Computed values

[PBEsol] otherwise hydrogen-terminated Si(110) surface, band of the Si-H stretch of SiH bonded to three Si (2 modes per cell) beside the reacting site before the step AsH3(g) → AsH2* + H* (at two bonded surface atoms (bare Si and bare Si)), supercell cross-section 1.3 nm²: intensity-weighted band center in the harmonic approximation = 2081 cm-1
[HSE06 at r²SCAN's lattice] θ-aluminium oxide, Hf_Al-H_i complex, charge -2, Cs symmetry, local vibrational mode: the 2nd highest of 3: ω_harm (100-site cell, 1 k-point) = 1485 cm-1
[r²SCAN+rVV10] β-Si3N4(0001) with surface densities of 6.0 nm⁻² for NH2 and 6.0 nm⁻² for NH, band of the Si-N stretch of NH2 bonded to Si (mixed with the motion of the slab's own bonds; 4 modes per cell) at the reacting site before the step Ru(chd)(CO)3 → Ru(chd)(CO)2* + CO (chd = 1,3-cyclohexadiene), supercell cross-section 1.5 nm² (remark: such values missed their lab check in r2SCAN+rVV10): intensity-weighted band center in the harmonic approximation = 834 cm-1, harmonic vibrational frequency upon H-to-D isotopic substitution = 791 cm-1
[r²SCAN+rVV10] alpha-cristobalite SiO2 (101) surface carrying 4.9 × 10¹⁴ single silanols/cm², loss peak (mostly the O-H stretch of OH bonded to La) in the infrared difference spectrum (after less before, reacting groups only, field normal to the surface, 20 cm-1 line width) of the step La-O-H* + HfCl4 → La-O-HfCl3* + HCl (earlier: LaCp3 binds at O-H and loses Cp as CpH, then H2O replaces the grafted group's Cp with OH, releasing CpH (twice)), supercell cross-section 1.6 nm² (remark: such values missed their lab check in r2SCAN+rVV10; other bonds also changed, which the equation doesn't show; the product may have lower forms): wave number (harmonic) = 3867 cm-1
[PBEsol at r²SCAN's lattice] 2H-aluminum nitride, N_i-N_i complex, charge +1, C1 symmetry, local vibrational mode: the highest of 3, shared by the defect's N and N: wave number within the harmonic approximation = 1274 cm-1
[PBEsol] clean Ru(0001) surface, band of the Ru-C stretch of CH bonded to two C and Ru (mixed with the skeletal bend at CH bonded to two C and Ru; one mode per cell) at the reacting site before the step C5H5* → C5H4* + H* (earlier: Cp is adsorbed alone), supercell cross-section 1.0 nm² (remark: such values missed their lab check in r2SCAN+rVV10): wave number (harmonic) = 411 cm-1
[r²SCAN+rVV10] clean Mo(110) surface, loss peak (mostly the C-H stretch of CH3 bonded to C; the higher in wavenumber of 2 such) in the infrared difference spectrum (after less before, reacting groups only, field normal to the surface, 20 cm-1 line width) of the step Et* + H* → C2H6 (earlier: C2H6 dissociates at a bond to H), supercell cross-section 1.1 nm² (remark: such values missed their lab check in r2SCAN+rVV10; the product may have lower forms): wave number (harmonic) = 3039 cm-1
[rev-vdW-DF2] a-Si2N2O surface model with a mixed termination of NH2 at 1.7/nm², OH at 3.4/nm² and NH at 3.4/nm², band of the antisymmetric Si-N stretch of NH bonded to two Si (mixed with the Si-N stretch of NH2 bonded to Si; 3 modes per cell), supercell cross-section 1.2 nm² (remark: such values missed their lab check in r2SCAN+rVV10; one small patch, and a learned potential made the glass): intensity-weighted band center in the harmonic approximation = 873 cm-1
[rev-vdW-DF2] InGaZnO4 (amorphous, surface OH: 6.9 nm⁻²), band of the Si-O stretch of O bonded to Ga and Si (one mode per cell) at the reacting site before the step O-SiH2(NEt2)* + H2O → O-SiH2(OH)* + HNEt2 (earlier: SiH2(NEt2)2 binds at O-H and loses NEt2 as HNEt2), supercell cross-section 1.2 nm² (remark: such values missed their lab check in r2SCAN+rVV10; one small patch, and a learned potential made the glass): wave number (harmonic) = 936 cm-1
[r²SCAN+rVV10] 2×1-reconstructed (100) face of germanium with one hydrogen atom chemisorbed on every dimer atom, band of the antisymmetric N-C stretch of CH3 bonded to N (one mode per cell) at the reacting site after the step Ge-H* + SiMe3(NMe2) → Ge-NMe2* + SiHMe3, supercell cross-section 1.3 nm² (remark: the product may have lower forms): wave number (harmonic) = 1180 cm-1, harmonic vibrational frequency upon H-to-D isotopic substitution = 1170 cm-1
[HSE06 at r²SCAN's lattice] rock-salt magnesia, Al_Mg-H_i complex, charge 0, Cs symmetry, local vibrational mode: the 3rd highest of 4: ω_harm (78-site cell, 1 k-point) = 1496 cm-1
[PBEsol] clean Al(111) surface, band of the skeletal bend at CH bonded to Al and two C (mixed with the skeletal bend at CH bonded to two C; one mode per cell) at the reacting site after the step RuCp2 → Ru(C5H5)* + C5H5*, supercell cross-section 1.1 nm² (remark: such values missed their lab check in r2SCAN+rVV10; the product may have lower forms): wave number (harmonic) = 563 cm-1
[r2SCAN] wurtzite zinc(II) oxide, Cu_Zn-Li_i complex, charge 0, Cs symmetry, local vibrational mode: the 5th highest of 7, mainly a stretch of O-Li, in a phonon gap (remark: its lab check passed, but had no case like this): wave number within the harmonic approximation = 361 cm-1, harmonic mode frequency ω (defect Li as ⁶Li instead of ⁷Li) = 365 cm-1, harmonic vibrational frequency with ¹⁸O substituted for ¹⁶O at an O site 2.13 Å from the defect Li atom = 354 cm-1
[rev-vdW-DF2] clean Pt(111) surface, band of the Pt-O stretch of O bonded to Mo and Pt (mixed with the skeletal bend at Mo bonded to Cl, two O and three Pt; one mode per cell) at the reacting site after the step MoO2Cl2 → MoO2Cl* + Cl*, supercell cross-section 1.1 nm² (remark: such values missed their lab check in r2SCAN+rVV10; the product may have lower forms): wave number (harmonic) = 336 cm-1
[r2SCAN] bixbyite indium sesquioxide (Ia-3, cubic), N_O-Zn_In complex, charge +4, C1 symmetry, further mode above the host's phonon bands: the 2nd highest of 3 calculated, largest on an O with 4 In as neighbours (remark: the defect has a further local mode, which wasn't calculated): wave number within the harmonic approximation = 647 cm-1
[r²SCAN+rVV10] (-111) facet of monoclinic HfO2 hydroxylated to 2.3 terminal and 2.3 bridging OH sites per nm², band of the O-H stretch of hydrogen-bonded OH bonded to two Hf (the 2nd highest in wavenumber of 3 such; one mode per cell) at the reacting site after the step O-H* + TiCl4 → O-TiCl3* + HCl, supercell cross-section 1.3 nm² (remark: such values missed their lab check in r2SCAN+rVV10; the product may have lower forms): wave number (harmonic) = 3253 cm-1, harmonic vibrational frequency upon H-to-D isotopic substitution = 2371 cm-1